First-principles data

Calculations on Bi replacing W in hP12-WB2 (site fraction 1/16) with LDA (remark: doubtful: it includes the strain energy of another functional's geometry) yield an energy of substitution of 7.64 eV.